Simulation summary

- rhombohedral Ba4Ir3TaO12 (R-3m): r2SCAN rms thermal displacement of Ba atoms parallel to c at 298 K 0.091 Å, 298 K rms displacement ⟨u_⊥c²⟩^(1/2) of barium atoms 0.081 Å, rms thermal displacement of Ir atoms parallel to c at 298 K 0.052 Å, 298 K rms displacement ⟨u_⊥c²⟩^(1/2) of iridium atoms 0.056 Å, rms thermal displacement of Ta atoms parallel to c at 298 K 0.054 Å, 298 K rms displacement ⟨u_⊥c²⟩^(1/2) of tantalum atoms 0.055 Å